crystal & symmetry & theory & result \\
\hline
Mn₂HfF₈ & C2/m & r²SCAN+U & mean Bader basin volume (Mn) 10.3 Å³; mean Bader basin volume (Hf) 9.7 Å³; mean Bader basin volume (F) 14.2 Å³ \\
ordered LiHg₀.₅Cd₀.₅I₃ & R3 & r²SCAN+rVV10 & mean Bader basin volume (Li) 4.1 Å³; mean Bader basin volume (Hg) 28.0 Å³; mean Bader basin volume (Cd) 19.7 Å³; mean Bader basin volume (I) 46.2 Å³ \\